DFT results

InGaW₆Te₆ in Pm, #6; r2SCAN; G: 21 GPa; E: 51 GPa
FeIr₂Be in Fm-3m, #225; r2SCAN; G: 129 GPa; E: 334 GPa
HfTiN2 in P4/mmm; r2SCAN; G: 182 GPa; E: 451 GPa
BaZr₅TlN in Pmmn, #59; PBEsol; G: 28 GPa; E: 69 GPa